We ran HISS on Cu3Au-type Pt₃Cd and found that its N(E) within ~0.2 eV of EF is 0.727 states/eV per atom.

When As2 Ga5 N3 (space group R3m, No. 160) (fixed Ga₅N₃P₂ cell) is calculated with HSE06, the N(E) within ~0.2 eV of EF is 0.047 states/eV per atom.

We ran HSE06 on Mo1 Nb1 Si6 Ti1 (space group P2, No. 3) and found that its N(E) within ~0.2 eV of EF is 0.256 states/eV per atom.

We ran optPBE-vdW on Ca1 Cu1 Ir1 La1 (space group P3m1, No. 156) and found that its N(E) within ~0.2 eV of EF is 0.542 states/eV per atom and its mean magnitude of the group velocity on the Fermi surface is 4.564 10⁵ m/s.

When B2 Co2 La1 (space group I4/mmm, No. 139) (ε_biax = -2% in the (001) plane) is calculated with LDA, the N(E) within ~0.2 eV of EF is 0.452 states/eV per atom, the total energy per atom referenced to zero strain is 11.08 meV/atom and the average in-plane stress (σxx + σyy)/2 (tensile > 0) is -6.941 GPa.

When LuGeTe (space group P4/nmm) is calculated with PBEsol, the N(E) within ~0.2 eV of EF is 0.474 states/eV per atom, the isotropic shear modulus μ (Hill approximation) is 43.30 GPa, the Hill Young's modulus EH is 107.5 GPa, the stiffness matrix element C11 is 126.0 GPa, the stiffness matrix element C12 is 51.96 GPa and the stiffness matrix element C13 is 41.57 GPa.

When diamond cubic tin (ε_biax = -1% in the (111) plane) is calculated with r²SCAN+SOC, the N(E) within ~0.2 eV of EF is 0.036 states/eV per atom.

When V1 W1 Zr1 (space group Imma, No. 74) is calculated with LDA, the N(E) within ~0.2 eV of EF is 1.190 states/eV per atom.

When Ag1 B6 Nb2 (space group P6/mmm, No. 191) (fixed MgNb₂B₆ cell) is calculated with vdW-DF3-opt1, the N(E) within ~0.2 eV of EF is 0.319 states/eV per atom.

When In2Si (space group I4/mcm) (on the lattice of In2Al) is calculated with HSEsol, the N(E) within ~0.2 eV of EF is 0.495 states/eV per atom.

When C3 Si5 (space group R3m, No. 160) (+2% [0001] uniaxial strain) is calculated with rMS-RPBEl, the N(E) within ~0.2 eV of EF is 0.167 states/eV per atom.

When Ag1 Al1 Cu1 (space group Fmmm, No. 69) is calculated with r2SCAN, the N(E) within ~0.2 eV of EF is 0.304 states/eV per atom, the isotropically averaged Drude plasma energy is 7.178 eV and the product of resistivity and electron mean free path, averaged over directions is 9.993 10⁻¹⁶ Ω m².